First-principles data

Task: estimate the finite-field PBEsol result for those unreacted O-H bonds that were held in place (3 per cell) around the step O-SiMe3* + Sn(NMe2)4 → O-Sn(NMe2)3* + SiMe3(NMe2) (earlier: SiMe3(NMe2) binds at O-H and loses NMe2 as HNMe2) on α-cristobalite SiO2(101) with 4.9 single silanols per nm² (1.6 nm² cell) (remark: not checked against measurements; each bond is taken as a local mode).
Answer: summed infrared intensity of their stretches (before the step, field normal to the surface) 13 km/mol